Calculated properties

Formula  System  Functional  Remark  E$_{m}$(Ti_Ru–V_Ru) along [2-1-10] [eV]  E$_{m}$(Ti_Ru–V_Ru) along [01-10] [eV]
interfacial diffusion of Ti at the Ru(0001)/TiN(111) coincidence interface with N-terminated TiN  16:13 surface unit cells, twist angle 13.9°, in-plane strain in TiN of 0.3% and 0.3%  r2SCAN  this method missed its lab check; an idealized interface  2.64  2.64
Ti diffusion along the coincidence interface of Ru(0001) with Ta-terminated WC-type TaN(0001)  matched at 16:13 surface cells, rotated by 13.9°, TaN strained by 2.2% and 2.2%  RPBE  the same calculation in r2SCAN missed its lab check; an idealized interface  2.17  2.17